Calculated properties

rhodium silicide in Pnma, vacancy-mediated antimony diffusion, substitutional on the Si site, paired with a Si vacancy, b < a < c setting / optB86b-vdW on r2SCAN geometries (remark: not checked against measurements) / impurity–vacancy binding energy (positive if attractive): 0.38 eV
wurtzite aluminum nitride in P6<sub>3</sub>mc, substitutional calcium on the aluminum site adjacent to substitutional calcium on the aluminum site, charge -1, spin 1/2, about Cs symmetry, nucleus: Al with 4 N at 1.87 to 1.90 Å, 4.5 Å from the atom with the most spin, mean of 2 alike / r2SCAN on HSE06 geometries (remark: the sign means little, as η is near 1) / ²⁷Al C<sub>Q</sub>: -2.29 MHz
Ta<sub>2</sub>AlC (tantalum aluminum carbide) in P6<sub>3</sub>/mmc, vacancy-mediated iron diffusion, on the Al sublattice, in a pair with one Al vacancy / PBEsol on r2SCAN geometries (remark: the same calculation in r2SCAN missed its lab check) / activation energy for diffusion with a frozen-in vacancy concentration: 0.91 eV
the reaction CoH(PF3)4* → CoH(PF3)3* + PF3* on Si-terminated CoSi2(111) precovered with 4.0 CH3 per nm², 1.49 nm² cell / RPBE//rev-vdW-DF2 (remark: the barrier may be too high, as the path starts above the reactants' lowest state; the layer rearranges into a higher form than its reference, and a lower one may exist) / saddle-point energy with respect to the gaseous reactant: 2.92 eV / ΔΔE_TS (covered − clean, each vs. gas phase): 0.84 eV
interstitial H near the interface of pseudomorphic Si on Si0.75Ge0.25(001), 4.1 Å deep in Si<sub>0.75</sub>Ge<sub>0.25</sub> from interface 1, bonded to 2 Si in the +1 charge state and to 1 Si in the -1 state / TASK (remark: one site in one model; the same calculation in HSE06 missed its lab check) / U_eff = E(q+1) + E(q−1) − 2E(q) at q = 0: -0.29 eV
m-zirconium dioxide, substitutional titanium on the zirconium site, spin magnetic moments of 0 and 1 μB in charge states 0 and -1, respectively / HISS (remark: this method missed its lab check) / trap level E<sub>t</sub> − E<sub>v</sub> (-1/0): 3.89 eV / trap depth E<sub>c</sub> − E<sub>t</sub> (-1/0): 2.25 eV
otherwise H-terminated Si(001)-2×1, band of the wag of BH2 bonded to Ge and Si (mixed with the bend of SiH bonded to B and two Si; one mode per cell) at the reacting site after the step BH3(g) → BH2* + H* (at the two atoms of one dimer (bare Si and bare Ge)), computational cell 2.4 nm² in area / r2SCAN+rVV10 (remark: not checked against measurements; other bonds also changed, which the equation doesn't show; the product may have lower forms) / integrated IR absorption intensity per cell, polarised along the surface normal: 3.8 km/mol
bare (100) surface of MgO, gain peak (mostly the C-H stretch of CH3 bonded to N; the 3rd highest in wavenumber of 3 such) in the infrared difference spectrum (after less before, reacting groups only, field normal to the surface, 20 cm-1 line width) of the step SiMe3(NMe2) → SiMe3* + NMe2*, computational cell 1.4 nm² in area / r2SCAN+rVV10 (remark: not checked against measurements; the product may have lower forms) / per-cell gain in infrared absorption intensity, given as that of one equally tall line: 58 km/mol
wurtzite GaN in P63mc, Zn on Ga's site next to Zn on Ga's site, in its lowest form at each charge / r2SCAN (remark: not checked against measurements) / ΔV<sub>rel</sub> (q = -1, E<sub>F</sub> = E<sub>V</sub>): 2.7 Å^3 / defect relaxation volume in charge state -1 at E<sub>F</sub> = E<sub>CBM</sub>: -3.0 Å^3 / rate of change of the formation energy with equibiaxial tensile strain in (001), charge -1, Fermi level at the top of the valence band: 13 meV/% / lowest slope of formation energy vs. tensile strain among defect orientations, uniaxial stress along [100], charge -1, Fermi level at the valence band maximum: -16 meV/% / maximum strain derivative of the defect formation energy over orientations, uniaxial tension along [100], charge state -1, Fermi level at the VBM: 46 meV/%
amorphous Ga-Zn-O with Ga:Zn = 1:5, Zn atom (bonded to 4 O; to 5 O without the defect; 3.95 Å from the defect) at an O vacancy holding two H (charge +2; as one H on metal and a hydroxyl; the missing O was bonded to 2 Ga and 1 Zn; nearest metals Ga at 1.7 Å, Zn at 2.0 Å, Ga at 2.9 Å, Zn at 3.0 Å and Ga at 3.3 Å) / HSE06 on r2SCAN geometries (remark: such values missed their lab check; a learned potential made the glass) / ⁶⁷Zn NMR quadrupolar coupling parameter C_Q: -24.1 MHz
copper in Fm-3m, substitutional Mn-P pair (both on Cu sites), 108 atoms in the defect-free supercell / PBEsol on rescaled r2SCAN geometries (remark: the same calculation in r2SCAN missed its lab check on indium's pairs in Cu and Ag) / binding energy of the lowest-energy configuration found (positive = attractive): 0.115 eV
gaseous ZrEtCl2, name: dichloro(ethyl)zirconium / binary-encounter-Bethe (BEB) theory on G0W0 levels//ωB97X-D3(BJ) (remark: not checked against measurements) / σ<sub>max</sub> (total electron-impact ionization): 18.2 Å² / E(σ<sub>max</sub>) for electron-impact ionization: 68 eV
gas-phase reaction VCl3(NMe2) → VCl3 + NMe2 / a collision-limit estimate on ωB97M-V//PBE0-D3(BJ) (remark: not checked against measurements; unsure, as CCSD(T) disagrees) / log₁₀ of the upper-bound high-pressure-limit rate coefficient in s⁻¹ at 300 °C: -2.8 / log₁₀ of the upper-bound high-pressure-limit rate coefficient in s⁻¹ at 400 °C: 0.5
Hf(CpH)Cp adsorbed on Hf/N-terminated HfN(100) / rev-vdW-DF2 / Bader net charge Q<sub>ads</sub>: -0.43 e / ΔWF on adsorption, 1.54 nm² per adsorbate: 0.28 eV / harmonic ν<sub>max</sub> of the adsorbate: 3155 cm-1
beta-silicon nitride, substitutional selenium on the nitrogen site, charge +2, spin 1/2, on the N site with 3 Si at a mean 1.73 Å, about C3h symmetry, nucleus: N with 3 Si at 1.73 Å, 5.76 Å from the atom with the most spin, mean of 2 alike / r2SCAN on HSE06 geometries / e²Qq/h (¹⁴N): -2.04 MHz / ∫(ρ↑ − ρ↓) dV over the atom's Voronoi cell: 0.016 electrons
rhodium aluminide in Pm-3m, vacancy-mediated antimony diffusion, on the Al sublattice, in a pair with one Al vacancy / r2SCAN (remark: not checked against measurements) / impurity–vacancy binding energy (positive if attractive): 0.72 eV
interstitial In near the interface of amorphous HfO2 on amorphous In3GaZn2O8, 1.0 Å into the amorphous HfO2 from interface 1, bonded to 4 O at charge +3, bonded to 1 In + 3 O at charge +1 / TASK (remark: one site in one model; shallow levels aren't counted; includes a wider rearrangement of the stack) / stable charge state at the VBM of amorphous In<sub>3</sub>GaZn<sub>2</sub>O<sub>8</sub>: 3 e / charge state of lowest formation energy at the conduction band minimum of amorphous In<sub>3</sub>GaZn<sub>2</sub>O<sub>8</sub>: 1 e
zinc-blende Si<sub>0.5</sub>Ge<sub>0.5</sub> in F-43m, substitutional mercury on the silicon site, an ordered alloy, charge +1, spin 3/2, about Td symmetry, nucleus: Si with 4 Ge at 2.40 Å, 6.8 Å from the atom with the most spin, mean of 12 alike, the higher in isotropic coupling's size of 2 such / DD-PBE0 on HSE06 geometries (remark: the ground state is unsure; probably depends on the cell's size; sensitive to the k-mesh) / ∫(ρ↑ − ρ↓) dV over the atom's Voronoi cell: 0.003 electrons
a-Si<sub>2</sub>N<sub>2</sub>O (1.7 NH<sub>2</sub> nm⁻², 3.4 OH nm⁻², 3.4 NH nm⁻²), etch step (*N)(*O)2Si(NH2) + HF(g) + NH3(g) → (*N)(*O)SiF(NH2) + *OH + NH3(g) (HF breaking the Si-O back bond, with NH3 as the proton's relay), Si site with initial bond lengths Si-O 1.63, 1.64 Å and Si-N 1.71, 1.72 Å, breaking the 1.63 Å bond, 1.18 nm² cell / HSE06-D3(BJ)//r2SCAN+rVV10 (remark: r2SCAN+rVV10 missed its lab check on barriers; a higher saddle may lie on the way; a proton is already shared or passed in the adsorbed state; its edge-sharing tetrahedra may be unusually reactive; one patch of a glass that a learned potential made; one site of one small amorphous model; other bonds change too; the saddle covers only a later part of the step; the surface is metastable, as it has a lower form) / forward barrier from the adsorbed state: 1.16 eV
surface reaction MoF<sub>6</sub>_ad → MoF<sub>5</sub>_ad + F_ad on Si-terminated MoSi<sub>2</sub>(112) (tetragonal phase) in the presence of 6.5 coadsorbed Cl per nm², slab area 1.24 × 10⁻¹⁴ cm² per cell / harmonic transition-state theory on RPBE//rev-vdW-DF2 (remark: the surface itself rearranges; the layer rearranges into a higher form than its reference, and a lower one may exist; may include a further rebuilding of the surface; may be too fast, as any rise to the separated fragments isn't counted; the reactant is unbound in this method, so this means little) / log10(k<sub>1</sub>/s⁻¹), forward step, T = 200 °C: 10.9 / log10(k<sub>1</sub>/s⁻¹), forward step, T = 300 °C: 11.1 / log10(k<sub>1</sub>/s⁻¹), forward step, T = 400 °C: 11.3
O-deficient site (V_O) with added N close to the a-SiO<sub>2</sub>/a-InGaZnO<sub>4</sub> interface, 6.3 Å from interface 2 on the amorphous InGaZnO<sub>4</sub> side / TASK (remark: one site in one model; includes a wider rearrangement of the stack; an unsure charge correction; the same calculation in HSE06 missed its lab check) / (+3/+2) charge transition level above the a-InGaZnO<sub>4</sub> VBM: 1.22 eV
θ-aluminum oxide in C2/m, substitutional gallium on the aluminum site adjacent to substitutional silicon on the aluminum site, charge 0, spin 1/2, on the Al site with 4 O at a mean 1.77 Å and the Al site with 4 O at a mean 1.77 Å, about C1 symmetry, nucleus: Al with 6 O at 1.80 to 2.02 Å, 3.28 Å from the atom with the most spin / r2SCAN on HSE06 geometries (remark: this charge is never the stable one; the isotropic part lacks core polarization) / isotropic component of the aluminum-27 hyperfine interaction: 72.9 MHz / ²⁷Al dipolar hyperfine coupling b (A<sub>∥</sub> = a<sub>iso</sub> + 2b): 3.55 MHz
low quartz (silica), substitutional nitrogen on the oxygen site adjacent to a lithium interstitial defect, spin magnetic moments of 1 and 0 μB in charge states +1 and 0, respectively / HSE06 (remark: such energies were too low in their lab check) / vertical photoluminescence energy for electron capture at charge +1: 4.10 eV / vertical optical transition energy for electron ionization at q = 0: 6.81 eV / vertical optical emission energy, defect to valence band, charge 0 before capture: 1.01 eV / vertical valence-band-to-defect transition energy, initial charge +1: 3.72 eV
the reaction H2O* + O* → 2 OH* on Si-terminated NbSi2(10-12) precovered with 13.7 O per nm², 1.53 nm² cell / harmonic transition-state theory on optB88-vdW//rev-vdW-DF2 (remark: the same calculation in rev-vdW-DF2 missed its lab check on clean surfaces' barriers; the surface itself rearranges; the layer has a lower arrangement that the search missed; the layer rearranges into a higher form than its reference, and a lower one may exist; may include a further rebuilding of the surface; the barrier may be too low, as DFT didn't follow the whole path) / log10 of the backward rate constant in site⁻¹ s⁻¹ at 300 °C and unit coverages: -14.5
decomposition of SiH<sub>2</sub>Cl<sub>2</sub>* to SiH<sub>2</sub>Cl* + Cl* over silicon-terminated Mo<sub>3</sub>Si(110) with preadsorbed iodine (5.9 atoms/nm²), slab area 1.35 × 10⁻¹⁴ cm² per cell / RPBE//rev-vdW-DF2 (remark: the saddle has no imaginary mode on a rigid slab; the layer rearranges into a higher form than its reference, and a lower one may exist; DFT didn't follow the whole path; it binds differently on the clean surface) / ΔΔE_TS (covered − clean, each vs. gas phase): 3.52 eV
pristine Pt(111), ordered monolayer of the phosphonic acid C11H26NO3P (R-PO(OH)2 → RPO3H* + ½ H2, R = 11-aminoundecyl), coverage 5 molecules nm⁻², 1 per surface cell / r2SCAN+rVV10 on rev-vdW-DF2 geometries (remark: not checked against measurements) / bare-surface work function Φ<sub>0</sub>: 5.84 eV
gas-phase dissociative ionization e⁻ + GeH(OMe)3 → Ge(OMe)3⁺ + H + 2 e⁻ / CCSD(T)//ωB97X-D3(BJ) (remark: not checked against measurements) / thermodynamic threshold (T = 0 K): 10.54 eV
gaseous Zr(NHtBu)(OMe)3⁻, doublet, anion of: (tert-butylamido)trimethoxozirconium / ωB97X-D3(BJ) (remark: the ion is at best metastable) / lowest Hirshfeld spin density on a single methoxy group: 0.03 / maximum spin population on one MeO ligand (Hirshfeld): 0.09
reaction SiH2I2* → SiHI2* + H* on Si-terminated IrSi(011) (axes b < a < c) precovered with 4.4 PF3 per nm², slab area 1.57 × 10⁻¹⁴ cm² per cell / harmonic transition-state theory on rev-vdW-DF2 (remark: this method missed its lab check on clean surfaces' barriers; an adsorbed state may be short-lived; the barrier may be too low, as DFT didn't follow the whole path) / log10 of the backward rate constant in site⁻¹ s⁻¹ at 300 °C and unit coverages: 1.3
clean GaAs(110) slab, N atom (bonded to H and 2 Si, and to Ga of the surface) of intact adsorbed SiMe3(NHSiMe3), coverage = 0.74/nm2 / PBEsol ΔSCF on r2SCAN+rVV10 geometries (remark: its lab check passed, but had no case like this) / N 1s BE (vs. E<sub>vac</sub> of the adsorbate-free surface, one-point calibration to experiment): 403.67 eV
titanium nitride in Fm-3m, (111) slab, 17.1 Å slab with stepped termination, surface cell a = 5.98 Å, b = 5.98 Å, γ = 60°, one of its two surfaces, Ti site at depth 1.93 Å from the outermost atom / r2SCAN (remark: r2SCAN probably overstates the clean faces' magnetism) / q<sub>Bader</sub>: 1.93 e / minimum Ti-N distance: 2.097 angstrom
OsAl intermetallic in Pm-3m, iodine trapped by the osmium vacancy, I with 8 Al and 6 Os neighbors / r2SCAN / q<sub>Bader</sub>(I): -0.67 e / V<sub>Bader</sub>(I): 22.1 Å^3